DFT results

When the (10-10) facet of hexagonal Zr6FeGa2 intermetallic in P-62m, #189 is calculated with r2SCAN, the specific surface energy is 1.7 J/m². When the (110) facet of tetragonal hafnium zinc germanide HfZnGe2 in P4/nmm, #129 is calculated with r2SCAN, the specific surface energy is 1.2 J/m². We ran r2SCAN on the (100) facet of tetragonal calcium rhodium germanide CaRhGe3 in I4mm, #107 and found that its specific surface energy is 0.9 J/m². When the (110) facet of orthorhombic titanium vanadium nitride TiV2N in C222_1, #20 is calculated with r2SCAN, the specific surface energy is 2.8 J/m². When the (001) surface of Ta2Se in P4/nmm is calculated with optB86b-vdW, the specific surface energy is 0.3 J/m². We ran r2SCAN on the (001) surface of GaB15As8P8 in C2 (remark: may be polar) and found that its specific surface energy is 1.9 J/m². When the (102) facet of orthorhombic zirconium molybdenum nitride ZrMoN2 in Pnma, #62 is calculated with r2SCAN, the specific surface energy is 2.1 J/m². We ran r2SCAN+rVV10 on the (001) facet of orthorhombic strontium lanthanum oxide Sr2La2O5 in Cmcm, #63 and found that its specific surface energy is 1.0 J/m². We ran r2SCAN on the (01-1) facet of triclinic magnesium mercury rhodium sulfide Mg8Hg3RhS12 in P1, #1 (remark: may be polar) and found that its specific surface energy is 0.7 J/m². When the (201) facet of orthorhombic terbium rhodium germanide TbRhGe in Pnma, #62 is calculated with r2SCAN, the specific surface energy is 1.4 J/m². We ran r2SCAN on the (110) facet of orthorhombic niobium chromium silicide Nb2Cr4Si5 in Ibam, #72 (no spin) and found that its specific surface energy is 2.4 J/m². We ran r2SCAN on the (20-21) facet of hexagonal BaAu5 intermetallic in P6/mmm, #191 and found that its specific surface energy is 0.7 J/m².